First-principles data

crystal  space group  theory  mean density of states in a window of roughly ±0.2 eV centred on E<sub>F</sub> [states/eV per atom]
Cu<sub>5</sub>Ir<sub>2</sub>  R-3m  r²SCAN  0.528